Calculated properties

formula; space group; case; method; remark; result
InAl3P4; P-4m2; -; r²SCAN; -; "lattice parameter along the a axis 3.941 angstrom; unit-cell parameter c 11.16 angstrom"
(0001) Nb2V3Mo2 surface; R-3m, no. 166; 18.7 Å film; optB88-vdW; doubtful: it includes the strain energy of another functional's geometry; surface energy per unit area 3.02 J/m²